With r2SCAN, we obtain for Sn2P2Se6 (R-3) a m_e* of 0.34 m_e.
With PBEsol, we obtain for triclinic CsHgSiTe₃ (P1̄, triclinic) a ρ_calc of 5.77 g/cm³.
With r2SCAN+rVV10, we obtain for tetragonal Na₂PtH₄ (I4/mmm, tetragonal) a theoretical direct gap E_g^dir of 2.55 eV.
Calculations on tetragonal PrCu₂Si₂ (I4/mmm, tetragonal) with r2SCAN yield a volume of 16.6 Å^3/atom.
Calculations on rhombohedral potassium hexafluoroprotactinate(V) (KPaF₆) (R3̄, rhombohedral) with r2SCAN yield a magnetization M of 0.00 μB per atom.
With r2SCAN, we obtain for trigonal NaCaScF₆ (P3, trigonal) a volume of 11.2 Å^3/atom.
With r2SCAN+rVV10, we obtain for monoclinic Gd₂SnS₂I₄ (C2/m, monoclinic) a heat of formation of -1.40 eV atom⁻¹.
Calculations on Zr3InC (Pm-3m) with r2SCAN yield a heat of formation of -0.65 eV atom⁻¹.
Calculations on hexagonal Na₂Ta₃O₆ (P6₃22, hexagonal) with r2SCAN+rVV10 yield a magnetization M of 0.00 μB per atom.
Calculations on BaCoSi2O6 (Pmmm) with r2SCAN+U yield a volume of 10.5 Å^3/atom.
Calculations on Rb2CdIn4As (P4mm) with r2SCAN+rVV10 yield a magnetization M of 0.00 μB per atom.
With r2SCAN, we obtain for orthorhombic β-lithium aluminium oxide a magnetization M of 0.00 μB per atom.
With r2SCAN+rVV10, we obtain for orthorhombic LuPtZn (Pnma, orthorhombic) a width of the hyperbolic energy window of 0.00 eV, a C* (CIE L*C*h) of 4, a CIE 1976 lightness (L*) of 77, a redness (a*) of 3, a CIELAB yellow-blue coordinate b* of 2 and a minimum plasma frequency over polarization directions of 3.24 eV.
With r2SCAN, we obtain for Li3Cu2Be (C2/m) a theoretical band gap of 0.00 eV.
With r2SCAN+rVV10, we obtain for RbSn2Cl5 (I4/mcm) a magnetization M of 0.00 μB per atom.
With r2SCAN, we obtain for beta-K2SO4-type caesium tetrachlorozincate a volume of 33.6 Å^3/atom.